First-principles data

Compound & Symmetry & Case & Theory & Result \\
\hline
Ge2STe & R3m & at 2 GPa & r2SCAN+rVV10 & frequency of the lowest Γ-point optical mode (negative values denote imaginary frequencies) 66.35 cm-1 \\
LiIrBi$_{2}$O$_{6}$ & R3, #146 & -3.6% biaxial strain in the (11-20) plane, other dimensions held & DFT-PBEsol & frequency of the lowest Γ-point optical mode (negative values denote imaginary frequencies) 97.40 cm-1 \\
fluorite-type nickel disilicide & - & +2.25% shear strain between [110] and [001] & DFT-HSE06 & frequency of the lowest Γ-point optical mode (negative values denote imaginary frequencies) 301.8 cm-1 \\
Cu2SnCl6 & R-3 & - & rVV10 & frequency of the lowest Γ-point optical mode (negative values denote imaginary frequencies) 56.53 cm-1 \\
Li$_{4}$Sr$_{3}$SnSiN$_{6}$ & Cm, #8 & - & DFT-PBEsol & frequency of the lowest Γ-point optical mode (negative values denote imaginary frequencies) 48.95 cm-1; average ε$_{∞}$ 5.603; static refractive index n(0) averaged over directions 2.367 \\
ScTaO4 & I-4m2 & -0.75% uniaxial strain along [001] & PET-OMAD-S (machine-learned potential) & frequency of the lowest Γ-point optical mode (negative values denote imaginary frequencies) 106.5 cm-1; mean phonon thermal conductivity κ$_{ph}$ at a temperature of 300 K 12.59 W/(m·K); lattice contribution to the thermal conductivity normal to the c axis at 300 K 16.70 W/(m·K); c-axis phonon thermal conductivity κ$_{ph}$ at T = 300 K 4.373 W/(m·K); lattice thermal conductivity (κ$_{xx}$ + κ$_{yy}$ + κ$_{zz}$)/3 at 300 K with one isotope per element 12.59 W/(m·K) \\
CaLaZr$_{2}$O$_{6}$ & R32, #155 & - & SevenNet-l3i5 (machine-learned potential) & frequency of the lowest Γ-point optical mode (negative values denote imaginary frequencies) -98.40 cm-1 \\
KCu4P3 & R-3m & - & DFT-r2SCAN & frequency of the lowest Γ-point optical mode (negative values denote imaginary frequencies) 68.34 cm-1 \\